Calculated properties

## hexagonal Gd3ZnAlS7 in P6_3, (10-10)-oriented surface, terminated by half a layer of Zn over S
r2SCAN results
tensile surface stress averaged over directions: 0.1 N/m

## tetragonal K2MgH4 in I4/mmm, Sm(K) center
r2SCAN with HSE06 band edges results
emission width at 300 K (hole capture at charge +1): 0.75 eV